We ran r2SCAN+rVV10 on SnAlBa2S5 [Cmc21, no. 36] and found that its g(E_F) is 0.14 per eV per atom.
We ran r²SCAN on Sc6S5 [C2/m] and found that its elastic constant C44 is 66.9 GPa, its elastic constant C55 is 70.2 GPa, its elastic constant C66 is 49.5 GPa, its elastic constant C15 is -22.2 GPa, its elastic constant C25 is 20.0 GPa and its elastic constant C35 is 0.0 GPa.
When Zn6AgRh5 [Immm, no. 71] is calculated with r²SCAN, the elastic constant C11 is 295 GPa, the elastic constant C12 is 149 GPa, the elastic constant C13 is 95.5 GPa, the elastic constant C22 is 236 GPa, the elastic constant C23 is 150 GPa and the elastic constant C33 is 295 GPa.
We ran r2SCAN+rVV10 on NbCs3Po4 [I-43m, no. 217] and found that its volume is 49.0 Å³ per atom.
When TaFeSe3 [Cmc21, no. 36] is calculated with r2SCAN+rVV10, the DOS at the Fermi level (SOC included) is 0.15 per eV per atom.
We ran r2SCAN+SOC on MnZnSb [P21/m] and found that its anisotropy constant K is 0.31 MJ/m³ and its E_MCA is 0.11 meV per magnetic atom.
We ran r²SCAN on Sn4Ag3 [C2/m, no. 12] and found that its n(Ag 4d) per atom summed over filled states is 9.8, its Ag 4d-band center vs. E_F (occupied states) is -5.39 eV, its n(Sn 5s) per atom summed over filled states is 1.7, its Sn 5s-band center vs. E_F (occupied states) is -7.02 eV, its n(Sn 5p) per atom summed over filled states is 2.6 and its Sn 5p-band center vs. E_F (occupied states) is -2.98 eV.
When AlNi7Sb2As2 [I4/mmm, no. 139] is calculated with r²SCAN, the mean Bader atomic volume of nickel is 13.0 Å³, the mean Bader atomic volume of aluminum is 5.2 Å³, the mean Bader atomic volume of antimony is 22.1 Å³ and the mean Bader atomic volume of arsenic is 20.2 Å³.
We ran r²SCAN on ZnAg [Cmcm, no. 63] and found that its g(E_F) is 0.24 per eV per atom.
We ran r²SCAN on AlSO4F [C2/c, no. 15] and found that its B/G is 1.75, its speed of sound (longitudinal) is 7.24 km/s, its shear wave velocity is 4.12 km/s, its average sound speed v_avg is 4.58 km/s, its Θ_D is 614 K and its minimum phonon thermal conductivity is 1.7 W m⁻¹ K⁻¹.
We ran r2SCAN shifted to the HSE06 gap on V2BiRb3O8 [P-3m1, no. 164] and found that its refractive index n (λ → ∞) is 1.95, its ion-clamped dielectric constant is 3.79, its n(589 nm) is 2.01, its Δn (long-wavelength limit) is 0.025, its birefringence (λ = 589 nm) is 0.019 and its constringence is 21.
We ran r2SCAN shifted to the HSE06 gap on ZnSbF5 [Cc, no. 9] and found that its refractive index n (λ → ∞) is 1.62, its ion-clamped dielectric constant is 2.63, its n(589 nm) is 1.65, its Δn (long-wavelength limit) is 0.054, its birefringence (λ = 589 nm) is 0.059 and its constringence is 35.
When antimony-121 Mössbauer spectra of Cu2AgSbTe4 [I-42m, no. 121] is calculated with r2SCAN+rVV10, the Sb IS vs. InSb is -1.86 mm/s, the Sb quadrupole coupling constant is -0.38 mm/s, the electric field gradient V_zz at Sb is 0.86 ×10²¹ V/m² and the (V_xx − V_yy)/V_zz at the Sb site is 0.00.
When CuPt3La2P4 [P-4m2, no. 115] is calculated with r²SCAN, the avg. Bader charge (La) is 1.66 e, the avg. Bader charge (Pt) is -0.69 e, the avg. Bader charge (Cu) is 0.20 e and the avg. Bader charge (P) is -0.36 e.
When Au4Sr3P2 [C2/m, no. 12] is calculated with r²SCAN, the reflectance at 450 nm is 43 %, the reflectance at 550 nm is 47 %, the reflectance at 633 nm is 42 % and the reflectance at 650 nm is 40 %.
When Ag6ScY [C2/m, no. 12] is calculated with r²SCAN, the minimum Ag–Ag interatomic distance is 2.90 Å, the nearest-neighbour Sc–Ag distance is 2.90 Å and the nearest-neighbour Y–Ag distance is 3.00 Å.